formula & space group & case & functional & remark & surface energy [J/m²] & observed \\
\hline
zinc blende ZnS & - & (110) face, 17.0 Å thick & PET-OMAD-S (machine-learned potential) & - & 0.51 & - \\
AgBiS2 & R-3m & (11-20) face, 4.0 Å thick & GGA-PBE & doubtful: it includes the strain energy of another functional's geometry & 0.21 & - \\
MgCdZnO3 & P3m1 & (11-20) face, 10.0 Å thick & GGA-PBE & doubtful: it includes the strain energy of another functional's geometry & 0.98 & - \\
HfZrO4 & Pmmn & (100) face, 5.4 Å thick & MACE-MPA-0 (machine-learned potential) & - & 1.55 & - \\
In2NP & P3m1 & (11-20) surface, 3.8 Å film & PET-MAD-S 1.6 (machine-learned potential) & - & 0.48 & - \\
Zn2AsBr & R3m & (11-20) face, 8.1 Å thick & PBEsol+D3(BJ) & - & 0.49 & - \\
NbAs2 & C2/m & (100) face, 16.2 Å thick & MACE-MPA-0 (machine-learned potential) & - & 1.41 & - \\
NaAlGe & P4/nmm & (100) surface, 4.2 Å film & r²SCAN & doubtful: it includes the strain energy of another functional's geometry & 0.63 & - \\
wurtzite GaN & P6_3mc & (10-10) face, 5.5 Å thick & GGA-PBEsol & - & 1.62 & - \\
AlB2-type TiB2 & P6/mmm & (11-20) face, 9.1 Å thick & PET-OMAD-S (machine-learned potential) & - & 4.03 & - \\
TaNiSi2 & Pmn2_1 & (100) face, 8.2 Å thick & GGA-PBE & - & 1.15 & - \\
theta-Al2O3 & - & (100) face, 17.4 Å thick & r²SCAN & - & 0.81 & Al2O3 (phase not stated): mean surface energy 0.905 J/m² (polycrystal) \\
MnFeCo & Fmm2 & (100) face, 6.8 Å thick & GGA-PBE & doubtful: it includes the strain energy of another functional's geometry & 2.42 & - \\
TaWGe2Si2 & Amm2 & (010) surface, 7.0 Å film & r²SCAN & doubtful: it includes the strain energy of another functional's geometry & 2.07 & - \\
Ti2ZrCN2 & I4/mmm & (110) face, 4.4 Å thick & r²SCAN & - & 1.45 & - \\
ZrPdSn & F-43m & (110) surface, 4.5 Å film & vdW-DF-cx & doubtful: it includes the strain energy of another functional's geometry & 1.82 & - \\
AuCu2Sn & Ama2 & (100) surface, 6.7 Å film & PW91 & doubtful: it includes the strain energy of another functional's geometry & 0.97 & - \\
NbVN2 & P-6m2 & (11-20) face, 8.6 Å thick & GGA-PBEsol & - & 2.79 & - \\
Cd2ZnS2Se & P3m1 & (11-20) face, 6.2 Å thick & PET-MAD-S 1.6+D3(BJ) (machine-learned potential) & - & 0.61 & - \\
In2Ga3P5 & Imm2 & (100) face, 4.0 Å thick & WC & doubtful: it includes the strain energy of another functional's geometry & 0.66 & - \\
Ta2AsP & Imm2 & (010) face, 8.5 Å thick & PET-MAD-S 1.6 (machine-learned potential) & - & 2.75 & - \\
rutile-type IrO2 & - & (001) face, 6.3 Å thick & GGA-PBEsol & - & 2.59 & - \\
CdZnSe2 & P3m1 & (11-20) face, 8.2 Å thick & GGA-PBEsol & - & 0.29 & - \\
Y2Al3As2 & C2/m & (001) face, 7.0 Å thick & GGA-PBEsol & - & 0.71 & - \\